1. HfCrIr6 (space group P4/mmm): SevenNet-l3i5 (machine-learned potential) bulk modulus 296 GPa